First-principles data

HSE06 (relaxed in HSE06) + transition-state theory with r²SCAN prefactors gives interstitial H in amorphous In-Ge oxide (In:Ge = 5:1) (155-atom sample no. 3) (remark: a learned potential made the glass; the activation energy is too high, to judge by measurements on In-Ga-Zn oxides) a log10 of the defect diffusion coefficient in cm²/s for charge state +1 at 100 °C of -17.6, a log10 of the defect diffusion coefficient in cm²/s for charge state +1 at 200 °C of -14.1, a log10 of the defect diffusion coefficient in cm²/s for charge state +1 at 300 °C of -11.7 and a log10 of the defect diffusion coefficient in cm²/s for charge state +1 at 400 °C of -10.2.
HISS + transition-state theory with r²SCAN prefactors predicts that missing oxygen atom in amorphous In-Ga-Zn oxide with In, Ga and Zn in the atomic ratio 5:1:3 (sample-averaged) (remark: a learned potential made the glass; not checked against measurements) has a log D (base 10, D in cm²/s) at 100 °C with E$_F$ pinned at the CBM and trapping in the 0 charge state of -22.4 and a log D (base 10, D in cm²/s) at 200 °C with E$_F$ pinned at the CBM and trapping in the 0 charge state of -17.9.